First-principles data

When a Cd-on-Zn substitution (Cd_Zn) in wurtzite-stannite Cu2ZnSnS4 (1 in 4) is calculated with r²SCAN50, the calculated E_gap (HOMO-LUMO) is 3.932 eV.

When a Mn-on-Cr substitution (Mn_Cr) (site 1 of 2) in CaCr2HfO6 (#146) (1 in 8) is calculated with DD-r²SCANH, the calculated E_gap (HOMO-LUMO) is 2.403 eV, the cell spin magnetic moment is 1 μB and the maximum site-projected spin moment is 3.466 μB.

We ran TM on In2Ga2P3Sb (Pm) and found that its calculated E_gap (HOMO-LUMO) is 0.000 eV.

We ran PBEsol on a neutral Ti-on-Zr antisite (Ti_Zr) (site 2 of 2) in a sheet of Zr2TiPdTe8 (36-atom cell) and found that its calculated E_gap (HOMO-LUMO) is 0.000 eV.